When a two-dimensional crystal of Sb<sub>6</sub>SSe<sub>4</sub>Te<sub>4</sub> is calculated with DFT-LDA, the directional harmonic mean hole mass ⟨1/m<sub>h</sub>*⟩⁻¹ is 0.516 m0.

We ran PET-OMat-S+D3(BJ) (machine-learned potential) on double perovskite Ba<sub>2</sub>ScNbO<sub>6</sub> (+0.8% (001) biaxial strain) and found that its average volume per atom is 14.4 Å^3/atom.

We ran HSE06 hybrid DFT on vacancy-ordered double perovskite cesium hexaiodostannate (uniaxial strain ∥ [001]: +2%) and found that its computed E<sub>g</sub>^dir is 0.946 eV.

We ran DFT (PBE) on ScY<sub>3</sub>O<sub>6</sub> in P-3m1 (cell parameters taken from ScIn<sub>3</sub>O<sub>6</sub>) and found that its average nearest-neighbor distance is 2.150 Å and its average distance from the Y site to the atoms in its nearest-neighbour shell is 2.173 Å.